Calculated properties

HSE06@PBE gives a freestanding sheet of CdBr2 an electron affinity (EA) of 3.64 eV.
DFT-PBEsol predicts that a freestanding sheet of AsSbSeTe2 (remark: doubtful) has an electron affinity (EA) of 4.80 eV.
DFT-r2SCAN predicts that a sheet of ZnI2 has an electron affinity (EA) of 3.96 eV.
DFT-PBEsol predicts that a freestanding sheet of Hf3TiS8 has an electron affinity (EA) of 5.58 eV.
WC predicts that a sheet of SnSe (+1.5% biaxial strain in its plane) has an electron affinity (EA) of 3.60 eV.
DFT-r2SCAN gives a freestanding sheet of AlSe (biaxial strain ε∥ = -1%) an electron affinity (EA) of 3.75 eV.
DFT-HSE06 predicts that a sheet of ScSbSe3 (+1.6% biaxial strain in its plane) (remark: doubtful) has an electron affinity (EA) of 5.12 eV.
PBEsol+U gives a freestanding sheet of CrOCl (in-plane uniaxial ε = +1%, ⊥ shortest lattice translation, other dimensions kept constant) an electron affinity (EA) of 5.16 eV.